Calculated properties

Task: estimate the r²SCAN result for SrZn(SeO<sub>3</sub>)<sub>2</sub> in P2<sub>1</sub>/c, #14.
Answer: Zn 3d orbital occupancy per atom 9.9, zinc 3d band centre (filled states only, valence band top at zero) -4.10 eV, Se 4p orbital occupancy per atom 2.1, selenium 4p band centre (filled states only, valence band top at zero) -4.51 eV, O 2p orbital occupancy per atom 5.0 and oxygen 2p band centre (filled states only, valence band top at zero) -2.39 eV

Task: estimate the r²SCAN result for the Mössbauer hyperfine parameters of 193Ir in strontium nickel iridium germanide (SrNiIrGe<sub>2</sub>) in I-4m2, #119.
Answer: isomeric shift of iridium referred to Ir metal -0.01 mm/s

Q: What does r²SCAN give for zirconium aluminum oxide (Zr<sub>9</sub>Al<sub>4</sub>O<sub>3</sub>) in P6<sub>3</sub>/mmc, #194?
A: The mean ε2 over 800–2500 nm (interband only, no Drude term) is 35.

Task: estimate the r²SCAN result for La2PdScO6 in C2/m.
Answer: site-averaged Pd spin moment (incl. induced contributions) 1 μB